Computed values

monoclinic HfO2 in P21/c, Al on Hf's site next to Zr on Hf's site, charge -1 / r²SCAN / Bader atomic charge at a single O site (distance to defect centre: 3.9 Å): -1.40 e / Bader atomic charge at a single O site (distance to defect centre: 4.1 Å): -1.36 e / Bader atomic charge at a single Hf site (distance to defect centre: 4.6 Å): 2.64 e
amorphous In-Ga-Zn oxide (In:Ga:Zn = 2:1:2), Zn atom (bonded to 4 O; 2.88 Å from the defect) at an O vacancy (charge +2; the missing O was bonded to 2 In and 1 Zn; nearest metals In at 2.2 Å, In at 2.3 Å, Zn at 2.5 Å, Zn at 2.9 Å and Ga at 3.5 Å) / r²SCAN (remark: not checked against measurements; a learned potential made the glass; without the cell's charged background, about 0.2 eV higher per unit of positive charge; with the core hole its sign may differ) / initial-state contribution to the Zn 1s binding energy shift from the average over Zn atoms in the defect-free film: 0.27 eV / defect-induced initial-state shift in the Zn 1s binding energy of the same atom: 0.28 eV
hydrolytic cleavage of the silicon–nitrogen bond of the SiCN model compound Si(CH3)3-NHSiH3 facilitated by aqueous NH3, 3 extra explicit H2O, [etchant] = 1 M, associative pathway / LC-ωPBE-D3(BJ)/SMD//B3LYP-D4 (remark: this method missed its lab check; in ωB97M-V/SMD it lies below a neighboring minimum, so is no barrier from that side) / ΔG(TS2, Si–N cleavage + H transfer) vs. separated reactants at 25 °C: 104.1 kJ mol⁻¹
β-Si3N4(0001) with 6.0 F and 6.0 NH per nm², after adsorbing 5.3 HF per nm², removal of one surface atom as SiF4(g), 1.50 nm² cell / r²SCAN+rVV10 (remark: not checked against measurements; a rebuilt layer, which a real surface needn't reach; an upper bound) / E_rem, lowest value among the sites found, any ligands sourced from the surface: 1.74 eV